First-principles data

transition-state theory on HSE06-D3(BJ)//r2SCAN+rVV10 gives the reaction O-H* + Ru(EtCp)2 → O-Ru(EtCp)* + EtCpH (Ru(EtCp)2 = bis(ethylcyclopentadienyl)ruthenium) at a full inhibitor layer of (dimethylamino)trimethylsilane (bound by SiMe3(NMe2) + H* → SiC3H9* + C2H7N; 2.3 per nm²), less one molecule per cell, on hydroxylated rutile SnO2(110), with 4.7 terminal OH and 4.7 bridging OH per nm² (1.29 nm² cell, gas at 10 Pa) (remark: not checked against measurements; from a constrained structure, not a true saddle; sensitive to the slab's thickness; with estimated vibrations) a log10 of the rate constant of the reverse reaction in s⁻¹ at 250 °C of 4.3 and a log10 of the forward rate per site in s⁻¹ at 250 °C, ignoring the reverse reaction of -15.8.
transition-state theory on rev-vdW-DF2//r2SCAN+rVV10 predicts that the reaction O-H* + Ru(tmm)(CO)3 → O-Ru(CO)3(tmm·H)* (Ru(tmm)(CO)3 = tricarbonyl(trimethylenemethane)ruthenium) at a full inhibitor layer of butylphosphonic acid (bound by BuPO3H2 → PC4H10O3* + H*; 2.8 per nm²) on wurtzite-structure (B4) CoO(0001) with 5.7 bridging OH per nm², standing in for the native oxide of cobalt (1.40 nm² supercell, gas pressure 10 Pa) (remark: not checked against measurements; a higher saddle may lie on the way; a product has no bond to the surface, and might desorb; a surface atom is drawn up, over an unknown barrier; an unconfirmed saddle; other bonds change too; the true top may be higher; this method nearly closes the oxide's gap; with estimated vibrations) has a log10 of the rate constant of the reverse reaction in s⁻¹ at 250 °C of 6.5.
transition-state theory on optB88-vdW//r2SCAN+rVV10 gives the reaction Si-H* + Ru(EtCp)2 → Si-Ru(EtCp)* + EtCpH (Ru(EtCp)2 = bis(ethylcyclopentadienyl)ruthenium) at a full inhibitor layer of butanethiol (bound by BuSH + NH2* → C4H9S* + NH3; 3.4 per nm²), less one molecule per cell, on (NH2 + H)/Si(100)-(2×1) (1 NH2 and 1 H per dimer, all NH2 on the same side of the row) (1.18 nm² supercell, gas pressure 10 Pa) (remark: not checked against measurements; a spectator ligand has slipped on or left its metal; an unconfirmed saddle; with estimated vibrations) a log10 of the rate constant of the reverse reaction in s⁻¹ at 250 °C of 3.4 and a log10 γ (γ = reaction probability per collision) at 250 °C of -16.6.
transition-state theory on rev-vdW-DF2//r2SCAN+rVV10 predicts that the reaction [C8H18O3P]* + MoCl5 → Cl* + [C8H18O3P]MoCl4* at a full inhibitor layer of octylphosphonic acid (bound by OctPO3H2 → PC8H18O3* + ½ H2; 5.4 per nm²), less one molecule per cell, on bare W(110) (1.48 nm² cell, gas at 10 Pa) (remark: not checked against measurements; from a constrained structure, not a true saddle; the reference layer relaxed to a lower form; with estimated vibrations) has a log10 of the rate constant of the reverse reaction in s⁻¹ at 400 °C of 9.9.
transition-state theory on r2SCAN+rVV10 gives the reaction C11H19O2* + H2 → Hthd + H* at a full inhibitor layer of 2,2,6,6-tetramethyl-3,5-heptanedione (enol) (bound by Hthd → C11H19O2* + ½ H2; 1.3 per nm²) on clean Mo(110) surface (1.54 nm² supercell, gas pressure 10 Pa) (remark: this method missed its lab check on layers' densities and losses; a higher saddle may lie on the way) a log10 of the rate constant of the reverse reaction in s⁻¹ at 250 °C of 9.7 and a log10 γ (γ = reaction probability per collision) at 250 °C of -25.9.
transition-state theory on optB88-vdW//r2SCAN+rVV10 predicts that the reaction Ru(tmm)(CO)3 → Ru(tmm)(CO)2* + CO (Ru(tmm)(CO)3 = tricarbonyl(trimethylenemethane)ruthenium) on pristine amorphous HfO2 (1.19 nm² supercell, gas pressure 10 Pa) (remark: r2SCAN+rVV10 missed its lab check on sticking probabilities; one patch of a glass that a learned potential made) has a log10 of the rate constant of the reverse reaction in s⁻¹ at 250 °C of 6.2 and a log10 γ (γ = reaction probability per collision) at 250 °C of -6.9.
transition-state theory on optB88-vdW//r2SCAN+rVV10 predicts that the reaction CCTBA → Co2(CO)5(C6H10)* + CO* (CCTBA = dicobalt hexacarbonyl tert-butylacetylene) at a full inhibitor layer of aniline (bound by aniline → C6H6N* + ½ H2; 5.4 per nm²), less one molecule per cell, on clean Cu(111) surface (1.48 nm² supercell, gas pressure 10 Pa) (remark: not checked against measurements; a higher saddle may lie on the way; a product has no bond to the surface, and might desorb; a surface atom is drawn up, over an unknown barrier; an unconfirmed saddle; with estimated vibrations) has a log10 of the rate constant of the reverse reaction in s⁻¹ at 250 °C of 2.5.
transition-state theory on optB88-vdW//r2SCAN+rVV10 predicts that the reaction [C2H3O2]* + HfCp2Me2 → Me* + [C2H3O2]Hf(C5H5)2Me* (HfCp2Me2 = bis(cyclopentadienyl)dimethylhafnium) at a full inhibitor layer of acetic acid (bound by AcOH → C2H3O2* + ½ H2; 7.6 per nm²), less one molecule per cell, on clean Ru(0001) surface (1.57 nm² supercell, gas pressure 10 Pa) (remark: not checked against measurements; a product has no bond to the surface, and might desorb; an unconfirmed saddle; with estimated vibrations) has a log10 of the rate constant of the reverse reaction in s⁻¹ at 250 °C of -12.4.
transition-state theory on rev-vdW-DF2//r2SCAN+rVV10 gives the reaction O-H* + Ru(cymene)(chd) → O-Ru(cymene)(chd·H)* (Ru(cymene)(chd) = (1,3-cyclohexadiene)(p-cymene)ruthenium) on amorphous Ta2O5 with 4.7 OH/nm² (1.27 nm² supercell, gas pressure 10 Pa) (remark: this method missed its lab check on sticking probabilities; a lower path may exist; one patch of a glass that a learned potential made; other bonds change too; the slab has a lower form) a log10 of the rate constant of the reverse reaction in s⁻¹ at 250 °C of 9.7.
transition-state theory on r2SCAN+rVV10 gives the reaction Ru(PhEt)(Et-chd) → Ru(PhEt)* + Et-chd (Ru(PhEt)(Et-chd) = (1-ethyl-1,4-cyclohexadiene)(ethylbenzene)ruthenium) on a-Si3N4 (F: 4.3 nm⁻², NH: 4.3 nm⁻²) (1.16 nm² supercell, gas pressure 10 Pa) (remark: this method missed its lab check on sticking probabilities; a higher saddle may lie on the way; a lower path may exist; an approximate top, which may be no true saddle; its edge-sharing tetrahedra may be unusually reactive; one patch of a glass that a learned potential made; the slab has a lower form) a log10 of the rate constant of the reverse reaction in s⁻¹ at 250 °C of 1.7 and a log10 γ (γ = reaction probability per collision) at 250 °C of -16.2.
transition-state theory on optB88-vdW//r2SCAN+rVV10 predicts that the reaction Ru(dmbd)(CO)3 → Ru(dmbd)(CO)2* + CO (Ru(dmbd)(CO)3 = tricarbonyl(2,3-dimethylbutadiene)ruthenium) on TiN(111), with a full layer of NH in the places of the next N (0.93 nm² cell, gas at 10 Pa) (remark: r2SCAN+rVV10 missed its lab check on sticking probabilities; a product has no bond to the surface, and might desorb; the saddle may be that of another motion) has a log10 of the rate constant of the reverse reaction in s⁻¹ at 250 °C of 9.8.
transition-state theory on optB88-vdW//r2SCAN+rVV10 predicts that the reaction Ru(PhEt)(Et-chd) → Ru(Et-chd)* + PhEt* (Ru(PhEt)(Et-chd) = (1-ethyl-1,4-cyclohexadiene)(ethylbenzene)ruthenium) on clean Co(0001) surface (1.47 nm² supercell, gas pressure 10 Pa) (remark: r2SCAN+rVV10 missed its lab check on sticking probabilities; from a constrained structure, not a true saddle; with estimated vibrations) has a log10 of the rate constant of the reverse reaction in s⁻¹ at 250 °C of 5.5 and a log10 γ (γ = reaction probability per collision) at 250 °C of 0.0.
transition-state theory on rev-vdW-DF2//r2SCAN+rVV10 predicts that the reaction C5H7O2* + H2O → Hacac + OH* at a full inhibitor layer of acetylacetone (enol) (bound by Hacac → C5H7O2* + ½ H2; 2.4 per nm²) on clean Pt(111) surface (1.67 nm² supercell, gas pressure 10 Pa) (remark: r2SCAN+rVV10 missed its lab check on layers' densities and losses; a higher saddle may lie on the way; other bonds change too) has a log10 of the rate constant of the reverse reaction in s⁻¹ at 250 °C of 5.7.
transition-state theory on r2SCAN+rVV10 gives the reaction O-H* + MoO2(acac)2 → O-MoO2(acac)* + Hacac (MoO2(acac)2 = bis(acetylacetonato)dioxomolybdenum) at a full inhibitor layer of (dimethylamino)trimethylsilane (bound by SiMe3(NMe2) + H* → SiC3H9* + C2H7N; 2.7 per nm²), less one molecule per cell, on amorphous Al2O3 with 7.2 OH/nm² (1.11 nm² supercell, gas pressure 10 Pa) (remark: not checked against measurements; one patch of a glass that a learned potential made; the slab has a lower form; with estimated vibrations) a log10 of the rate constant of the reverse reaction in s⁻¹ at 250 °C of 2.6, an Arrhenius activation energy of the gaseous product's desorption step, 250 °C of 0.66 eV, a log10 A (s⁻¹) for desorption of the gaseous product at 250 °C of 17.9, a lg(k_des/s⁻¹) for gaseous product desorption, T = 250 °C of 11.6 and a log10 γ (γ = reaction probability per collision) at 250 °C of -2.6.
transition-state theory on rev-vdW-DF2//r2SCAN+rVV10 gives the reaction O-H* + MoF6 → O-MoF5* + HF (with that O pulled off the surface in the product's settled form) on hydroxylated (0001) surface of wurtzite ZnO with 5.6 bridging OH groups per nm² (1.08 nm² supercell, gas pressure 10 Pa) (remark: this method missed its lab check on sticking probabilities; the polar slab has an unscreened field; the saddle may be that of another motion) a log10 of the rate constant of the reverse reaction in s⁻¹ at 250 °C of 9.8 and a log10 γ (γ = reaction probability per collision) at 250 °C of 0.0.
transition-state theory on r2SCAN+rVV10 predicts that the reaction Ru(EtCp)2 → C14H17Ru* + H* (by C-H scission; Ru(EtCp)2 = bis(ethylcyclopentadienyl)ruthenium) on clean Ta(110) surface (1.23 nm² supercell, gas pressure 10 Pa) (remark: this method missed its lab check on sticking probabilities; with estimated vibrations) has a log10 of the rate constant of the reverse reaction in s⁻¹ at 250 °C of 2.3 and a log10 γ (γ = reaction probability per collision) at 250 °C of 0.0.
transition-state theory on optB88-vdW//r2SCAN+rVV10 gives the reaction [C4H9S]* + Hf(NMe2)4 → NMe2* + [C4H9S]Hf(NMe2)3 (Hf(NMe2)4 = tetrakis(dimethylamido)hafnium) at a full inhibitor layer of butanethiol (bound by BuSH → C4H9S* + H*; 2.5 per nm²), less one molecule per cell, on clean (100) surface of TiC (1.21 nm² supercell, gas pressure 10 Pa) (remark: not checked against measurements; from a constrained structure, not a true saddle; with estimated vibrations) a log10 of the rate constant of the reverse reaction in s⁻¹ at 250 °C of 10.2 and a log10 γ (γ = reaction probability per collision) at 250 °C of -9.7.
transition-state theory on rev-vdW-DF2//r2SCAN+rVV10 predicts that the reaction O-H* + HfCl4 → O-HfCl3* + HCl at a full inhibitor layer of trimethoxy(propyl)silane (bound by Si(nPr)(OMe)3 + H* → SiC5H13O2* + CH4O; 2.0 per nm²), less one molecule per cell, on amorphous WO3 slab with a surface OH density of 4.1 per nm², modeling the native oxide on tungsten (1.46 nm² supercell, gas pressure 10 Pa) (remark: not checked against measurements; an unconfirmed saddle; one patch of a glass that a learned potential made; other bonds change too; with estimated vibrations) has a log10 of the rate constant of the reverse reaction in s⁻¹ at 250 °C of 7.3.
transition-state theory on r2SCAN+rVV10 predicts that the reaction Ru(PhEt)(Et-chd) → Ru(PhEt)* + Et-chd (Ru(PhEt)(Et-chd) = (1-ethyl-1,4-cyclohexadiene)(ethylbenzene)ruthenium) on amorphous InGaZnO4 with 6.9 OH/nm² (1.16 nm² supercell, gas pressure 10 Pa) (remark: this method missed its lab check on sticking probabilities; a lower path may exist; one patch of a glass that a learned potential made; the saddle may be that of another motion; the slab has a lower form; with estimated vibrations) has a log10 of the rate constant of the reverse reaction in s⁻¹ at 250 °C of 5.9 and a log10 γ (γ = reaction probability per collision) at 250 °C of -9.6.
transition-state theory on r2SCAN+rVV10 predicts that the reaction Ge-H* + RuO4 → Ge-(RuO4·H)* on germanium (100) surface, 2×1 dimer reconstruction, with one hydrogen atom on each dimer atom (1.28 nm² supercell, gas pressure 10 Pa) (remark: this method missed its lab check on sticking probabilities; a lower path may exist; the path was followed in a higher electronic state) has a log10 of the rate constant of the reverse reaction in s⁻¹ at 250 °C of -6.7 and a log10 γ (γ = reaction probability per collision) at 250 °C of -0.1.
transition-state theory on HSE06-D3(BJ)//r2SCAN+rVV10 predicts that the reaction O-[C3H9Si]* + HfCl4 → O-HfCl3* + [C3H9Si]Cl at a full inhibitor layer of (dimethylamino)trimethylsilane (bound by SiMe3(NMe2) + H* → SiC3H9* + C2H7N; 3.4 per nm²) on amorphous TiO2 with 4.1 OH/nm² (1.46 nm² supercell, gas pressure 10 Pa) (remark: not checked against measurements; from a constrained structure, not a true saddle; includes a rearrangement of the surface; one patch of a glass that a learned potential made; the top may be a constrained point on the way into the layer; with estimated vibrations) has a log10 of the rate constant of the reverse reaction in s⁻¹ at 250 °C of 1.2.
transition-state theory on ωB97M-V//r2SCAN+rVV10 gives the reaction [C2H3O2]* + HfCl4 → Cl* + [C2H3O2]HfCl3* at a full inhibitor layer of acetic acid (bound by AcOH + OH* → C2H3O2* + H2O; 4.5 per nm²), less one molecule per cell, on monoclinic ZrO2(-111), hydroxylated (4.5 bridging OH per nm²) (1.33 nm² supercell, gas pressure 10 Pa) (remark: not checked against measurements; a higher saddle may lie on the way; an unconfirmed saddle; in the adsorbed product the ligand only bridges to the surface; with estimated vibrations) a log10 of the rate constant of the reverse reaction in s⁻¹ at 250 °C of 7.7.